Simulation summary

BaAu2B2 in I4/mmm, on the lattice of BaRh2B2 / OFR2 / electronic density of states near the Fermi level (within about 0.2 eV): 0.362 states/eV per atom
Sn$_{5}$GeSi$_{4}$ in Imm2, #44 / HISS (remark: doubtful) / m$_{e}$*: 0.25 m_0
In$_{4}$P$_{3}$Bi in Amm2, #38, fixed In$_{4}$As$_{3}$Bi cell / r2SCAN / lowest q = 0 optical phonon frequency ν$_{opt}$ (minus sign if imaginary): 32.98 cm^-1
AsSeCl in P6$_{3}$mc, #186 / LDA / hole effective mass (harmonic mean over directions): 0.701 m_0 / VRH shear modulus G: 20.23 GPa / Young's modulus E in the Hill approximation: 50.81 GPa / elastic modulus C$_{11}$: 90.70 GPa / elastic modulus C$_{12}$: 29.13 GPa
Ge2Sn5Si in Cmm2, +3% biaxial strain in the (001) plane / HSE06 / electronic density of states near the Fermi level (within about 0.2 eV): 0.066 states/eV per atom / strain energy per atom: 14.67 meV per atom / avg. in-plane stress (+ = tension): 2.261 GPa
BaSr$_{3}$Sn$_{2}$S$_{8}$ (barium strontium tin sulfide) in C2, #5 / HSE06 / mean atomic volume: 28.8 Å^3/atom
intermetallic HfRuAl$_{2}$ in F$\bar{4}$3m, #216 / PBEsol / mean atomic volume: 15.5 Å^3/atom
Pb4Mg3Se2Te5 in R3m / PET-MAD-S 1.6+D3(BJ) (machine-learned potential) / mean atomic volume: 37.7 Å^3/atom